compound, symmetry, system, functional, remark, result, lab value
AcTaO4, Cmc2_1, -, HSE06, -, calculated minimum direct band gap 4.78 eV, -
Sr2YCu3O7, Pmmm, -, r2SCAN, -, formation enthalpy -2.08 eV per atom, -
La3InO6, Cmc2_1, -, "strained cells' levels (r2SCAN, without spin-orbit coupling)", -, deformation potential Ξ of the conduction band 0.8 eV, -
Ti3C2N, Immm, -, "phonons alone in r2SCAN, at 300 K", -, "electron MFP at 300 K (r²SCAN, incl. SOC correction if any) 9.1 nm; resistivity due to electron-phonon scattering at 300 K 13.25 micro-ohm cm", -
Mg2InSbO6, R3, -, r2SCAN, -, maximum directional lattice thermal conductivity at 300 K from the Boltzmann transport equation with r2SCAN 12.30 W/mK, -
ZnAl2GeN4, Pmn2_1, -, TASK, -, calculated TASK lowest direct band gap minus fundamental band gap 0.00 eV, -
CaFeTeO6, P312, -, r2SCAN+U, the magnetic order is undecided, maximum local magnetic moment 3.39 Bohr magnetons; magnetic polarization J 0.41 T; energy of the lowest non-ferromagnetic order relative to the ferromagnetic state 0.0 meV per magnetic atom, -
BaYAgTe3, Cmcm, -, r2SCAN, -, maximum directional lattice thermal conductivity at 300 K from the Boltzmann transport equation with r2SCAN 1.71 W/mK; fraction of bulk lattice thermal conductivity retained at a grain size of 50 nm at 300 K (r2SCAN) 67.9 %, -
Zn(OH)2, P2_12_12_1, -, r2SCAN, -, formation enthalpy -1.28 eV per atom, "formation enthalpy = -641.9 kJ/mol (single crystal, 298 K)"
α-P4S5, -, -, HSE06, -, calculated band gap E_g 3.18 eV, -
MgZn2S3, Cmc2_1, (100)-oriented surface, r2SCAN, -, ionization potential 6.76 eV, -
EuCO3, Pnma, -, r2SCAN, -, volumetric mass density 5.50 g/cm³; formation energy with respect to competing phases -33 meV atom⁻¹; cohesive energy 6.04 eV per atom, -
ScZr7, P-6m2, spin-orbit: if heavy, linear response in r2SCAN, -, λ 0.39, -
GaGeTe, R-3m, -, r2SCAN+D4, -, ε(0) 11.7, -
Y5Ir2O12, C2/m, -, r2SCAN, -, bulk modulus K 164 GPa, -
ordered AgIn0.5Al0.5Se2, I-4, temperature: 300, Boltzmann equation in PBEsol, -, "average lattice thermal conductivity at 300 K from the Boltzmann transport equation (PBEsol) 0.88 W/mK; lattice thermal conductivity along the least conductive direction at 300 K (BTE, PBEsol) 0.81 W/mK; lattice thermal conductivity anisotropy κ_max/κ_min at 300 K (PBEsol, BTE) 1.13; average fractional linewidth Γ/ω at T = 300 K from the phonon BTE with PBEsol force constants 5.25 %; relative contribution of phonon coherences to the lattice thermal conductivity at 300 K (BTE, PBEsol) 11.44 %", -
Nb2CS2, R-3m, -, "r2SCAN, from the Fermi surface", -, ⟨ħω_p⟩ 3.92 eV, -
NiSnF6, R-3, -, "r2SCAN+U, Reuss's bound at 300 K", -, r2SCAN+U Reuss bulk modulus B_R at 300 K 20.0 GPa, -
Cu2Al2TeS3, C2, -, r2SCAN's bands fitted to HSE06's (with spin-orbit coupling), -, E_CBM − E_VBM of the bands used (HSE06+SOC) 2.35 eV, -
Zr3AlC4, Pm-3m, -, anisotropic Eliashberg theory in PBEsol, -, superconducting transition temperature from anisotropic Eliashberg theory 1.0 K, -
RaMnS2, Cmcm, -, r2SCAN+rVV10, -, maximum local magnetic moment 4.00 Bohr magnetons; magnetic polarization J 0.00 T; energy of the lowest non-ferromagnetic order relative to the ferromagnetic state -159 meV per magnetic atom, -
6H-BaFeO3, -, (10-10)-oriented surface, r2SCAN, -, E_surf 1.08 J m-2, -
chalcopyrite CuGaTe2, I-42d, -, "r2SCAN, quasi-harmonic to first order", -, "direction-averaged linear expansion coefficient α_L(300 K) computed with the r2SCAN functional 10.3 ppm/K; mean α_L (r²SCAN, 300–1000 K) 10.7 ppm/K; mode-averaged Grüneisen parameter at 300 K calculated with the r²SCAN functional 1.15; constant-volume thermal pressure coefficient at 300 K from the r2SCAN functional 1.67 MPa/K", "linear thermal expansion coefficient = 6.9 10⁻⁶/K (chalcopyrite, 300 K)"
Y3N2, R-3m, -, r2SCAN+rVV10, -, formation enthalpy -1.60 eV per atom, -